First-principles data

Crystal  Space group  Functional  Calculated E_g^dir [eV]
HfSn2Se6  P-3m1, trigonal  HSE06+D3(BJ)  1.580